PtIr4Al5 [P4/m] by PET-OMat-S (machine-learned potential) => ΔEf -0.9 eV atom⁻¹